diamond cubic Si [Fd-3m], C on Si's site next to interstitial C, charge -1, spin 1/2, about C2v symmetry, nucleus: Si with 4 Si at 2.34 to 2.35 Å, 4.43 Å from the atom with the most spin, mean of 4 alike by r2SCAN on HSE06 geometries -> spin-up minus spin-down electron count in the atom's Voronoi cell 0.013 electrons